Simulation summary

rhombohedral LaNiO3 by r2SCAN+U => resistivity times mean free path along worst axis 38.7 ×10⁻¹⁶ Ω m², spin polarisation of current 100 %
Mg2Ti3VS8 (Cm) by r2SCAN => states at the Fermi level per eV per atom of its element (Ti 3d) 0.66, states at the Fermi level per eV per atom of its element (V 3d) 0.23, states at the Fermi level per eV per atom of its element (S 3p) 0.045